| Compound | Symmetry | Functional | Result |
|---|---|---|---|
| SnSiF6 | C2/c | r2SCAN | Sn RMS displacement per axis at 298 K 0.121 angstrom; Si RMS displacement per axis at 298 K 0.098 angstrom; F RMS displacement per axis at 298 K 0.134 angstrom |
| Pd(BF4)F | P4/n | r2SCAN | Pd RMS displacement per axis at 298 K 0.095 angstrom; B RMS displacement per axis at 298 K 0.116 angstrom; F RMS displacement per axis at 298 K 0.144 angstrom |
| Cs2MoSe4 | Pnma | r²SCAN+rVV10 | Cs RMS displacement per axis at 298 K 0.167 angstrom; Mo RMS displacement per axis at 298 K 0.130 angstrom; Se RMS displacement per axis at 298 K 0.169 angstrom |
| francisite-type BiCu₃O₂(SeO₃)₂I | - | r²SCAN+rVV10 | Bi RMS displacement per axis at 298 K 0.087 angstrom; Cu RMS displacement per axis at 298 K 0.101 angstrom; Se RMS displacement per axis at 298 K 0.093 angstrom; I RMS displacement per axis at 298 K 0.118 angstrom; O RMS displacement per axis at 298 K 0.116 angstrom |
| Al₂Sn(BO₃)₂F₂ | I4₁/amd | r2SCAN | Al RMS displacement per axis at 298 K 0.071 angstrom; Sn RMS displacement per axis at 298 K 0.089 angstrom; B RMS displacement per axis at 298 K 0.074 angstrom; O RMS displacement per axis at 298 K 0.085 angstrom; F RMS displacement per axis at 298 K 0.091 angstrom |
| LaInPO | R3̄m | r2SCAN | La RMS displacement per axis at 298 K 0.073 angstrom; In RMS displacement per axis at 298 K 0.091 angstrom; P RMS displacement per axis at 298 K 0.083 angstrom; O RMS displacement per axis at 298 K 0.087 angstrom |
| Tl₂Zr₃OF₁₂ | R3̄m | r2SCAN | Tl RMS displacement per axis at 298 K 0.162 angstrom; Zr RMS displacement per axis at 298 K 0.072 angstrom; O RMS displacement per axis at 298 K 0.084 angstrom; F RMS displacement per axis at 298 K 0.109 angstrom |
| BaRhGe₃ | I4mm | r2SCAN | Ba RMS displacement per axis at 298 K 0.085 angstrom; Rh RMS displacement per axis at 298 K 0.076 angstrom; Ge RMS displacement per axis at 298 K 0.092 angstrom |
| SrZr₄(PO₄)₆ | R3̄ | r2SCAN | Sr RMS displacement per axis at 298 K 0.179 angstrom; Zr RMS displacement per axis at 298 K 0.071 angstrom; P RMS displacement per axis at 298 K 0.076 angstrom; O RMS displacement per axis at 298 K 0.120 angstrom |
| NaHoS₂ | R3̄m | r2SCAN | Na RMS displacement per axis at 298 K 0.129 angstrom; Ho RMS displacement per axis at 298 K 0.084 angstrom; S RMS displacement per axis at 298 K 0.088 angstrom |
| CsTe2O6 | R-3m | r2SCAN | Cs RMS displacement per axis at 298 K 0.143 angstrom; Te RMS displacement per axis at 298 K 0.060 angstrom; O RMS displacement per axis at 298 K 0.097 angstrom |
| Y₃BiO₇ | P1̄ | r2SCAN | Y RMS displacement per axis at 298 K 0.068 angstrom; Bi RMS displacement per axis at 298 K 0.056 angstrom; O RMS displacement per axis at 298 K 0.084 angstrom |
| Zn₂MnSbO₆ | P1 | r²SCAN+U | Zn RMS displacement per axis at 298 K 0.083 angstrom; Mn RMS displacement per axis at 298 K 0.065 angstrom; Sb RMS displacement per axis at 298 K 0.056 angstrom; O RMS displacement per axis at 298 K 0.078 angstrom |
| Sr₂Bi₂O₅ | P2₁/m | r2SCAN | Sr RMS displacement per axis at 298 K 0.092 angstrom; Bi RMS displacement per axis at 298 K 0.093 angstrom; O RMS displacement per axis at 298 K 0.114 angstrom |
| β-ZnC₂O₄ | - | r2SCAN | Zn RMS displacement per axis at 298 K 0.126 angstrom; C RMS displacement per axis at 298 K 0.087 angstrom; O RMS displacement per axis at 298 K 0.101 angstrom |
| TeO₃ | Pnma | r2SCAN | Te RMS displacement per axis at 298 K 0.048 angstrom; O RMS displacement per axis at 298 K 0.075 angstrom |